Computed values

Crystal	Symmetry	Case	Theory	Remark	Result
Sn2GeS3Se3	P3m1	-	r2SCAN+D3(BJ)-ATM	without LO-TO splitting	maximum zone-center phonon frequency (no LO-TO splitting) 344 cm⁻¹
AlTi2C MAX phase	-	-	LDA	-	atomic volume 13.3 Å³ per atom
Cd5MgS4TeSe	Pm	-	r2SCAN	-	avg. distance from Se to its 4 NNs 2.624 Å; avg. distance from Te to its 4 NNs 2.784 Å
Al2GaScN4	Cmmm	under uniaxial strain of -0.75% in the [100] direction	PBEsol	-	elastic strain energy 0.645 meV/atom; σ_uniaxial (tensile > 0) -2.974 GPa
BaAsH	R3m	with the lattice vectors of BaPH	GLLB-SC	-	calculated minimum direct band gap 2.001 eV
Pt3Ir5	P4/mmm	-	r2SCAN+SOC	-	DOS within ~0.2 eV of E_F 1.239 states/eV per atom
Sc3Rb3Te4Se2	C2/m	-	PBEsol	doubtful	average electron effective mass 0.62 m₀
SnZn2O4	Pbam	-	r2SCAN	-	calculated bandgap energy 1.99 eV